According to DFT (r2SCAN), the magnesium tantalum oxide Mg₂Ta₂O₅ (No. 2) has a mean atomic volume of 11 Å³/atom.